InAlZn2Sc2O8 (Cm, #8) by revPBE (remark: doubtful: it includes the strain energy of another functional's geometry) -> formation energy referenced to the R3m phases of ScZnInO4 and ScZnAlO4 -10.31 meV/atom